We ran DFT-PBEsol on MoAg7 (I4/mmm) (remark: not the ground state) and found that its enthalpy of formation is 0.38 eV per atom.
We ran DFT (r2SCAN) on CaMgPd2Si2 (P-3m1) and found that its enthalpy of formation is -0.69 eV per atom.
When TaPt6Ga (P4/mmm) is calculated with DFT (LDA), the enthalpy of formation is -0.63 eV per atom.
We ran rSCAN on MgPbBi2 (P4/mmm) (remark: doubtful: it includes the strain energy of another functional's geometry) and found that its enthalpy of formation is 0.00 eV per atom.
We ran rSCAN on RbMgSb (P4/nmm) and found that its enthalpy of formation is -0.72 eV per atom.
When Nb6IrCo (I4/mmm) is calculated with PET-OMat-S (machine-learned potential), the enthalpy of formation is -0.14 eV per atom.
We ran DFT (r2SCAN) on Cu2GaAlS4 (Ama2) and found that its enthalpy of formation is -0.80 eV per atom.
We ran DFT-PBEsol on Al5N2PAs2 (R3m) (R3m order with 30% unlike pairs) and found that its enthalpy of formation is -0.51 eV per atom.
When Sc8SnSi3N2 (Amm2) is calculated with DFT-PBEsol, the enthalpy of formation is -1.09 eV per atom.
We ran DFT (LDA) on W2V2CN3 (Cmmm) (remark: doubtful: it includes the strain energy of another functional's geometry) and found that its enthalpy of formation is -0.83 eV per atom.
We ran hybrid DFT (HSE06) on CdZrSi2O7 (C2) (remark: doubtful: it includes the strain energy of another functional's geometry) and found that its enthalpy of formation is -2.84 eV per atom.
When YAg2Pb2 (I4/mmm) is calculated with hybrid DFT (HSE06), the enthalpy of formation is -0.15 eV per atom.